First-principles data

CsBiH in C2/m, #12 was studied in TASK, where its hole mass (harmonic mean over directions) equals 0.635 m_e.